Simulation summary

1. B2 MnNi, +2% uniaxial strain along [001], other dimensions held: WC theoretical band gap E_g 0.00 eV [experiment: unstrained MnNi (L1_0, P4/mmm): band gap = 0 eV (a metal, no gap)]
2. NaNbO6SrTi [F-43m]: PBEsol theoretical band gap E_g 1.70 eV
3. Bi3SbSeTe5 [Pm], +1% biaxial strain in the (001) plane, other dimensions held: HSE06+D3 theoretical band gap E_g 0.59 eV
4. CdLi2SiTe4 [I-42m], -2.25% uniaxial strain along [001], other dimensions held: HSE06 theoretical band gap E_g 2.13 eV
5. AgInTe3Zn [Cm]: PBEsol (remark: doubtful: the gap is so narrow that the bands may be crossed or inverted) theoretical band gap E_g 0.11 eV
6. F6GaTl [R-3], on the lattice of InGaF6: HSE06 theoretical band gap E_g 5.01 eV
7. Cd3Hg2O5 [R3m]: PBEsol theoretical band gap E_g 0.00 eV
8. MgCdZn4Te6 [Cm]: PBEsol theoretical band gap E_g 1.27 eV